V5S4 [No. 87], point defect Ag(V) (12-fold site), 1 in every 15 substituted
functional: SG4
remark: doubtful: it includes the strain energy of another functional's geometry
substitution energy: 3.05 eV

wolframite-type InVO4, point defect Sb(In), 1 in every 4 substituted
functional: r²SCAN
computed HOMO-LUMO gap: 0.386 eV

V4CuAgGa2 [No. 6]
functional: MACE-MPA-0 (machine-learned potential)
formation energy from the elements: -0.04 eV/atom

Ag7Sn [No. 225], point defect V(Sn)^{0}, periodic cell with 32 atoms
functional: HSE06
electronic density of states near the Fermi level (within about 0.4 eV): 0.245 states/eV per atom